DFT results

| Crystal | Symmetry | System | Functional | Remark | Work function [eV] | measured |
|---|---|---|---|---|---|---|
| Y₃PdIn₂Al₃(101̄0) surface | P6̄2m | 6.2 Å thick | HSE06 hybrid DFT | - | 3.4 | - |
| Hf₃TaSe₈ | - | point defect Ta_Hf⁰ (site 2 of 2) in a sheet, 36-atom host supercell | r2SCAN meta-GGA | - | 5.1 | - |
| La₂PdAgGe₂(112̄0) surface | P6̄m2 | 8.8 Å thick | DFT (PBEsol) | - | 3.9 | - |
| Au(101̄1) surface | - | 12.1 Å thick | TM | doubtful | 5.1 | Au (Fm-3m): work function 5.1 eV (photoelectric) |
| NbRu₃(0001) surface | P6₃/mmc | 8.7 Å thick | r2SCAN meta-GGA | - | 4.5 | - |
| ZrIrGa₂(1 1 0) surface | Cmcm | 7.7 Å thick | N12 | - | 3.2 | - |
| LiScPdGe(1 1 0) surface | F4̄3m | 8.8 Å thick | TPSS | - | 2.7 | - |
| VRu₃(101̄0) surface | P6₃/mmc | 14.0 Å thick | r2SCAN+SOC | - | 4.7 | - |